Simulation summary

Al₂CNOSc in R3̄m / r²SCAN / bulk modulus B 192 GPa
CaGa in Cmcm / r²SCAN / bulk modulus B 39 GPa
BaC₂ in C2/c / r²SCAN / bulk modulus B 41 GPa
Au₃In₂Sn₂ in C2/m / r²SCAN / bulk modulus B 63 GPa
Cu₂MnSe₄Si in I4̄2m / r²SCAN / bulk modulus B 68 GPa
CoGeV₆ in Pm3̄ / r²SCAN / bulk modulus B 197 GPa
Cu₃Ge₂Sc₃Si in P6̄2m / r²SCAN / bulk modulus B 117 GPa
Sr3InAs3 in Pnma / r2SCAN+rVV10 / bulk modulus B 42 GPa
Lu5Y11O24 in P1 / r²SCAN / bulk modulus B 154 GPa
Ba4AsS2 in Cmcm / r2SCAN+rVV10 / bulk modulus B 34 GPa
AgMnO2 in C2/m / r2SCAN+U / bulk modulus B 122 GPa
HgYb in Pm3̄m / r²SCAN / bulk modulus B 54 GPa
GaGeRh in Ima2 / r²SCAN / bulk modulus B 146 GPa
HfO₉Si₃Sr in P6̄c2 / r²SCAN / bulk modulus B 114 GPa
Se₇TeZn₈ in F4̄3m / r²SCAN / bulk modulus B 63 GPa
Al₅Cu₇Ti in Imm2 / r²SCAN / bulk modulus B 140 GPa
PPtSr in P6̄m2 / r²SCAN / bulk modulus B 94 GPa
As₄Ca₂CuRh₃ in P4̄m2 / r²SCAN / bulk modulus B 114 GPa
Cr₄Cu₃S₈ in R3m / r²SCAN / bulk modulus B 86 GPa
Cl₂OOs in Immm / r2SCAN+rVV10 / bulk modulus B 61 GPa
CuIr₂Sn₄ in R3̄m / r²SCAN / bulk modulus B 116 GPa
BaF₅W in C2/c / r2SCAN+U / bulk modulus B 53 GPa
Al₃GeNi₄ in R3 / r²SCAN / bulk modulus B 171 GPa
Ca3Au in Cmcm / r²SCAN / bulk modulus B 27 GPa